{"formula": "amorphous indium-zinc oxide (2:1 In:Zn)", "case": "In atom (bonded to 5 O; to 6 O without the defect; 2.56 Å from the defect) at an O vacancy (charge 0; the missing O was bonded to 4 In; nearest metals In at 2.0 Å, In at 2.0 Å, In at 2.5 Å, In at 2.6 Å and In at 3.3 Å)", "xc": "HSE06 on r2SCAN geometries", "remark": "such values missed their lab check, which had only other elements; a learned potential made the glass; it may ionize in a larger cell; includes a lasting rearrangement of the glass", "¹¹⁵In NQCC (C_Q) [MHz]": -163}
{"formula": "amorphous oxide with a metal composition of In:Ga:Zn = 4:1:1", "case": "In atom (bonded to 5 O; to 6 O without the defect; 2.00 Å from the defect) at an O vacancy (charge +2; the missing O was bonded to 4 In; nearest metals In at 2.0 Å, In at 2.6 Å, In at 2.6 Å, In at 2.7 Å and In at 3.6 Å)", "xc": "r2SCAN meta-GGA", "remark": "such values missed their lab check, which had only other elements; a learned potential made the glass; includes a lasting rearrangement of the glass", "¹¹⁵In NQCC (C_Q) [MHz]": -243, "quadrupolar asymmetry": 0.40}
{"formula": "amorphous InGaZnO4", "case": "In atom (bonded to 6 O; 3.61 Å from the defect) at an O vacancy holding one H (charge -1; as H on metal; the missing O was bonded to 2 Ga and 1 Zn; nearest metals Ga at 1.4 Å, Zn at 1.9 Å, Ga at 2.3 Å, Ga at 3.0 Å and Zn at 3.4 Å)", "xc": "HSE06 on r2SCAN geometries", "remark": "such values missed their lab check, which had only other elements; a learned potential made the glass; it may ionize in a larger cell; metals trap two of the electrons, and in HSE06 such forms are almost never as stable as charge +1", "¹¹⁵In NQCC (C_Q) [MHz]": 255}
{"formula": "amorphous oxide with a metal composition of In:Ga:Zn = 2:1:3", "case": "In atom (bonded to 5 O; 3.99 Å from the defect) at interstitial H (charge +1; as a hydroxyl; nearest metals Zn at 2.3 Å, Zn at 2.5 Å, Zn at 2.5 Å, Zn at 2.6 Å and Ga at 2.8 Å)", "xc": "r2SCAN meta-GGA", "remark": "such values missed their lab check, which had only other elements; a learned potential made the glass", "¹¹⁵In NQCC (C_Q) [MHz]": 206, "quadrupolar asymmetry": 0.88}
{"formula": "amorphous oxide with a metal composition of In:Ga:Zn = 1:3:6", "case": "In atom (bonded to 5 O; 3.53 Å from the defect) at an O vacancy holding one H (charge +1; as H on metal; the missing O was bonded to 1 Ga and 3 Zn; nearest metals Ga at 1.7 Å, Zn at 2.0 Å, Zn at 2.1 Å, Zn at 2.6 Å and Zn at 3.4 Å)", "xc": "LAK on r2SCAN geometries", "remark": "such values missed their lab check, which had only other elements; a learned potential made the glass; the sign means little, as η is near 1", "¹¹⁵In NQCC (C_Q) [MHz]": 138}
{"formula": "amorphous indium-gallium oxide (2:1 In:Ga)", "case": "In atom (bonded to 7 O; 2.36 Å from the defect) at interstitial H (charge -1; as a hydroxyl; nearest metals In at 2.1 Å, In at 2.4 Å, In at 2.4 Å, In at 2.7 Å and In at 2.8 Å)", "xc": "r2SCAN meta-GGA", "remark": "such values missed their lab check, which had only other elements; a learned potential made the glass; the structure isn't a minimum in HSE06; it may ionize in a larger cell; metals trap two of the electrons, and in HSE06 such forms are almost never as stable as charge +1; the sign means little, as η is near 1", "¹¹⁵In NQCC (C_Q) [MHz]": -149, "quadrupolar asymmetry": 0.94}
{"formula": "amorphous In2O3", "case": "In atom (bonded to 5 O; to 6 O without the defect; 3.42 Å from the defect) at an O vacancy (charge +2; the missing O was bonded to 3 In; nearest metals In at 2.2 Å, In at 2.3 Å, In at 2.4 Å, In at 3.1 Å and In at 3.2 Å)", "xc": "r2SCAN meta-GGA", "remark": "such values missed their lab check, which had only other elements; a learned potential made the glass", "¹¹⁵In NQCC (C_Q) [MHz]": 282, "quadrupolar asymmetry": 0.88}
{"formula": "amorphous oxide with a metal composition of In:Ga:Zn = 1:2:1", "case": "In atom (bonded to 5 O at 2.08 to 2.19 Å), melt-quench model no. 5, without defects", "xc": "HSE06 on r2SCAN geometries", "remark": "such values missed their lab check, which had only other elements; a learned potential made the glass", "¹¹⁵In NQCC (C_Q) [MHz]": 288}
{"formula": "amorphous In-Ga-Zn oxide (In:Ga:Zn = 2:1:2)", "case": "In atom (with a share of the trapped electrons; neighbours O at 2.16, 2.27, 2.27 and 2.36 Å; nearest metal In at 3.04 Å; 1.6 Å from the defect) at an O vacancy with one H 2.3 Å away (charge -1; as H on metal; the missing O was bonded to 2 In and 1 Zn; the metals nearest to the vacant site are In at 1.6 Å, In at 1.8 Å, Zn at 2.3 Å, Zn at 2.8 Å and Zn at 3.3 Å)", "xc": "r2SCAN meta-GGA", "remark": "such values missed their lab check, which had only other elements; a learned potential made the glass; metals trap two of the electrons, and in HSE06 such forms are almost never as stable as charge +1", "¹¹⁵In NQCC (C_Q) [MHz]": -144, "quadrupolar asymmetry": 0.48}
{"formula": "amorphous In-Ga-Zn oxide (In:Ga:Zn = 10:1:1)", "case": "In atom (bonded to 6 O; 3.37 Å from the defect) at two interstitial H from a split H2 (charge 0; as one H on metal and a hydroxyl; the metals nearest to either H are In at 1.9 Å, In at 2.0 Å, In at 2.5 Å, In at 2.6 Å and In at 2.7 Å)", "xc": "LAK on r2SCAN geometries", "remark": "such values missed their lab check, which had only other elements; a learned potential made the glass", "¹¹⁵In NQCC (C_Q) [MHz]": -87}
{"formula": "amorphous In-Ga-Zn oxide (In:Ga:Zn = 3:1:1)", "case": "In atom (bonded to 5 O; 3.74 Å from the defect) at an O vacancy with one H 4.0 Å away (charge -1; as H on metal; the missing O was bonded to 2 In and 2 Zn; the metals nearest to the vacant site are Ga at 1.6 Å, In at 1.6 Å, Zn at 2.1 Å, Ga at 3.2 Å and Zn at 3.4 Å)", "xc": "HSE06 on r2SCAN geometries", "remark": "such values missed their lab check, which had only other elements; a learned potential made the glass; it may ionize in a larger cell; metals trap two of the electrons, and in HSE06 such forms are almost never as stable as charge +1", "¹¹⁵In NQCC (C_Q) [MHz]": 332}
{"formula": "amorphous In-Zn oxide (In:Zn = 5:1)", "case": "In atom (with a share of the trapped electrons; neighbours O at 2.12, 2.15 and 2.18 Å; nearest metal Zn at 2.76 Å; 1.23 Å from the defect) at an O vacancy (charge 0; the missing O was bonded to 2 In and 1 Zn; nearest metals In at 1.2 Å, In at 2.1 Å, Zn at 2.2 Å, Zn at 3.1 Å and In at 3.4 Å)", "xc": "HSE06 on r2SCAN geometries", "remark": "such values missed their lab check, which had only other elements; a learned potential made the glass", "¹¹⁵In NQCC (C_Q) [MHz]": 206, "quadrupolar asymmetry": 0.07}
{"formula": "amorphous In-Ga-Zn oxide (In:Ga:Zn = 5:1:3)", "case": "In atom (bonded to 5 O; to 6 O without the defect; 2.36 Å from the defect) at an O vacancy holding one H (charge +1; as H on metal; the missing O was bonded to 2 In and 2 Zn; nearest metals Zn at 1.9 Å, Zn at 2.0 Å, In at 2.2 Å, In at 2.4 Å and Ga at 3.3 Å)", "xc": "HSE06 on r2SCAN geometries", "remark": "such values missed their lab check, which had only other elements; a learned potential made the glass; the sign means little, as η is near 1", "¹¹⁵In NQCC (C_Q) [MHz]": 201}
{"formula": "amorphous In-Zn oxide (In:Zn = 1:2)", "case": "In atom (with a share of the trapped electrons; neighbours O at 2.21, 2.24, 2.31 and 2.33 Å; nearest metal In at 3.16 Å; 3.2 Å from the defect) at interstitial H (charge -1; as a hydroxyl; nearest metals Zn at 2.2 Å, Zn at 2.4 Å, Zn at 2.5 Å, Zn at 2.5 Å and Zn at 2.6 Å)", "xc": "LAK on r2SCAN geometries", "remark": "such values missed their lab check, which had only other elements; a learned potential made the glass; it may ionize in a larger cell; metals trap two of the electrons, and in HSE06 such forms are almost never as stable as charge +1; includes a lasting rearrangement of the glass", "¹¹⁵In NQCC (C_Q) [MHz]": 155, "quadrupolar asymmetry": 0.84}
{"formula": "amorphous In-Ga oxide (In:Ga = 3:1)", "case": "In atom (bonded to 6 O; 3.40 Å from the defect) at interstitial H (charge +1; as a hydroxyl; nearest metals Ga at 2.4 Å, In at 2.6 Å, In at 2.7 Å, In at 3.4 Å and In at 3.6 Å)", "xc": "r2SCAN meta-GGA", "remark": "such values missed their lab check, which had only other elements; a learned potential made the glass", "¹¹⁵In NQCC (C_Q) [MHz]": -188, "quadrupolar asymmetry": 0.30}
{"formula": "amorphous indium-gallium oxide (1:1 In:Ga)", "case": "In atom (bonded to 5 O; 3.71 Å from the defect) at an O vacancy holding one H (charge +1; as H on metal; the missing O was bonded to 3 Ga; nearest metals Ga at 1.7 Å, Ga at 2.0 Å, Ga at 2.3 Å, Ga at 3.3 Å and In at 3.5 Å)", "xc": "LAK on r2SCAN geometries", "remark": "such values missed their lab check, which had only other elements; a learned potential made the glass", "¹¹⁵In NQCC (C_Q) [MHz]": -221}
{"formula": "amorphous In-Ga oxide (In:Ga = 1:2)", "case": "In atom (bonded to 5 O at 2.05 to 2.55 Å), defect-free, quenched sample 8", "xc": "HSE06 on r2SCAN geometries", "remark": "such values missed their lab check, which had only other elements; a learned potential made the glass", "¹¹⁵In NQCC (C_Q) [MHz]": -307}
{"formula": "amorphous oxide with a metal composition of In:Ga:Zn = 3:2:1", "case": "In atom (bonded to 5 O at 2.07 to 2.28 Å), melt-quench model no. 6, without defects", "xc": "HSE06 on r2SCAN geometries", "remark": "such values missed their lab check, which had only other elements; a learned potential made the glass", "¹¹⁵In NQCC (C_Q) [MHz]": -224}
{"formula": "amorphous oxide with a metal composition of In:Ga:Zn = 1:1:2", "case": "In atom (bonded to 6 O; 2.90 Å from the defect) at an O vacancy holding two H (charge +2; as one H on metal and a hydroxyl; the missing O was bonded to 2 In and 2 Zn; nearest metals Zn at 1.9 Å, In at 2.2 Å, In at 2.5 Å, Zn at 2.6 Å and Ga at 3.3 Å)", "xc": "r2SCAN meta-GGA", "remark": "such values missed their lab check, which had only other elements; a learned potential made the glass", "¹¹⁵In NQCC (C_Q) [MHz]": 227, "quadrupolar asymmetry": 0.40}
{"formula": "amorphous indium-zinc oxide (1:5 In:Zn)", "case": "In atom (bonded to 5 O; to 6 O without the defect; 2.56 Å from the defect) at an O vacancy (charge +2; the missing O was bonded to 1 In and 3 Zn; nearest metals Zn at 2.0 Å, Zn at 2.2 Å, Zn at 2.5 Å, In at 2.6 Å and In at 3.3 Å)", "xc": "HSE06 on r2SCAN geometries", "remark": "such values missed their lab check, which had only other elements; a learned potential made the glass; the sign means little, as η is near 1", "¹¹⁵In NQCC (C_Q) [MHz]": -160}
{"formula": "amorphous oxide with a metal composition of In:Ga:Zn = 5:1:6", "case": "In atom (bonded to 5 O; 3.15 Å from the defect) at interstitial H (charge +1; as a hydroxyl; nearest metals In at 2.6 Å, In at 2.7 Å, In at 2.7 Å, Zn at 2.9 Å and Ga at 2.9 Å)", "xc": "HSE06 on r2SCAN geometries", "remark": "such values missed their lab check, which had only other elements; a learned potential made the glass; includes a lasting rearrangement of the glass", "¹¹⁵In NQCC (C_Q) [MHz]": 116}
{"formula": "amorphous In-Zn oxide (In:Zn = 1:3)", "case": "In atom (bonded to 5 O; 3.48 Å from the defect) at an O vacancy holding one H (charge -1; as H on metal; the missing O was bonded to 1 In and 3 Zn; nearest metals Zn at 1.5 Å, Zn at 1.9 Å, In at 2.2 Å, Zn at 2.7 Å and Zn at 2.9 Å)", "xc": "r2SCAN meta-GGA", "remark": "such values missed their lab check, which had only other elements; a learned potential made the glass; it may ionize in a larger cell; metals trap two of the electrons, and in HSE06 such forms are almost never as stable as charge +1", "¹¹⁵In NQCC (C_Q) [MHz]": 152, "quadrupolar asymmetry": 0.62}
{"formula": "amorphous indium-gallium oxide (1:5 In:Ga)", "case": "In atom (bonded to 5 O at 2.06 to 2.41 Å), melt-quench model no. 4, without defects", "xc": "HSE06 on r2SCAN geometries", "remark": "such values missed their lab check, which had only other elements; a learned potential made the glass", "¹¹⁵In NQCC (C_Q) [MHz]": 145}
{"formula": "amorphous oxide with a metal composition of In:Ga:Zn = 2:3:1", "case": "In atom (bonded to 6 O; 3.80 Å from the defect) at an O vacancy holding one H (charge +1; as H on metal; the missing O was bonded to 2 In and 2 Ga; nearest metals Ga at 1.9 Å, In at 2.3 Å, Ga at 2.5 Å, In at 2.8 Å and Ga at 3.6 Å)", "xc": "LAK on r2SCAN geometries", "remark": "such values missed their lab check, which had only other elements; a learned potential made the glass", "¹¹⁵In NQCC (C_Q) [MHz]": 202}
{"formula": "amorphous In-Ga-Zn oxide (In:Ga:Zn = 2:1:1)", "case": "In atom (neighbours O at 2.06, 2.11, 2.14 and 2.24 Å; H at 1.81 Å; nearest metal Ga at 3.05 Å; 1.81 Å from the defect) at an O vacancy holding one H (charge +1; as H on metal; the missing O was bonded to 3 In; nearest metals In at 1.9 Å, In at 2.1 Å, In at 2.3 Å, In at 3.1 Å and Ga at 3.3 Å)", "xc": "r2SCAN meta-GGA", "remark": "such values missed their lab check, which had only other elements; a learned potential made the glass", "¹¹⁵In NQCC (C_Q) [MHz]": 366, "quadrupolar asymmetry": 0.50}